DFT results

formula & symmetry & theory & formation enthalpy [eV atom⁻¹] \\
\hline
Ca3Cr2O7 & I4/mmm & r²SCAN+U & -2.73 \\
YCuSe₂ & P2₁/c & r2SCAN meta-GGA & -1.42 \\
C₂H₈Li₂N₈O₈ & C2/c & r²SCAN+rVV10 & -0.58 \\
AgV₄Se₈ & F4̄3m & r2SCAN meta-GGA & -0.78 \\
CoPd₂Au & R3̄m & r2SCAN meta-GGA & 0.01 \\
La₂Pd₅Si₂ & P4/mmm & r2SCAN meta-GGA & -0.91 \\
Sc₂Mg₂Pd & I4/mmm & r2SCAN meta-GGA & -0.39 \\
Sc₃ZnGa₂ & P3̄m1 & r2SCAN meta-GGA & -0.59 \\